A Na–H defect pair (Na_Cu–H_i) in cuprite Cu2O (charge +1, atom: Cu with 2 O at 1.98 to 1.99 Å and 2 Cu at 2.37 to 2.58 Å, 2.6 Å from the defect) was studied in PBEsol ΔSCF on r2SCAN geometries (remark: such values missed their lab check, which had only other elements), where its core-level Cu 2p binding-energy shift (relative to the perfect crystal) equals 0.28 eV.